Formula	System	Method	Result
TS for inward diffusion of N at Rh(100)	5.2 nitrogen adatoms per square nanometer (3 per cell), all left on the surface but the most weakly bound, which is between its best surface site and its best buried site no deeper than 2.15 Å	rev-vdW-DF2	height of N above the clean surface's top atoms -0.30 Å; distance from N to the nearest Rh 1.82 Å; distance from N to the nearest other N of the layer 3.73 Å; Bader charge of N -0.77 e
subsurface N interstitial at the Al-terminated NiAl(100) surface	nitrogen overlayer of 10.6 atoms/nm² (7 per cell), most loosely bound atom at its most stable interstitial site 2.15–4.3 Å deep, others left adsorbed	rev-vdW-DF2	height of N above the clean surface's top atoms -2.61 Å; distance from N to the nearest Ni 1.95 Å; distance from N to the nearest Al 1.96 Å; distance from N to the nearest other N of the layer 4.28 Å; Bader charge of N -2.16 e
subsurface N interstitial in TiSi(210) (Si/Ti termination)	axes b < c < a, the most weakly bound atom of an adsorbed layer of 5.1 N atoms/nm² (5 per cell), with the others left on the surface, most stable site up to 2.15 Å deep	rev-vdW-DF2	height of N above the clean surface's top atoms -1.92 Å; distance from N to the nearest Si 1.95 Å; distance from N to the nearest Ti 1.98 Å; distance from N to the nearest other N of the layer 2.74 Å; Bader charge of N -1.72 e